Computed values

Calculations on SrTa2O6 in P-31m with r²SCAN yield a static dielectric constant of 16.6. Measurements on SrTa2O6 (phase not stated) find a static permittivity of 110.
With r2SCAN+U, with HSE06's ε∞, we obtain for rhombohedral BiFeO3 in R3c a static dielectric constant of 42.3. In experiments on BiFeO3 (R3c), the static permittivity is 40 (300 K, at 9.4 GHz).
With r2SCAN+rVV10, we obtain for TlBiTe2 in Fd-3m a static dielectric constant of 121.6.
Calculations on Sr4Hf3Si(BO3)8 in R-3 with r²SCAN yield a static dielectric constant of 11.4.
Calculations on La2BeO4 in Pnma with r²SCAN yield a static dielectric constant of 20.5.
Calculations on CsNbO2F2 in Amm2 with r²SCAN yield a static dielectric constant of 16.2.
With r²SCAN, we obtain for ZnBe2N2 in R-3m a static dielectric constant of 11.5.
Calculations on Na2CuZrO4 in C2/m with r2SCAN+U, with HSE06's ε∞ yield a static dielectric constant of 14.7.
With PBE0, we obtain for Sr2Br3F13 in P-1 a static dielectric constant of 5.7.
With r2SCAN+U, with PBEsol+U's ε∞, we obtain for CrTi2V2O8 in P1 a static dielectric constant of 52.0.
With r2SCANh, we obtain for Ti10SiO22 in C2 a static dielectric constant of 35.7.
Calculations on LiMgBS3 in Cc with HSEsol yield a static dielectric constant of 6.7.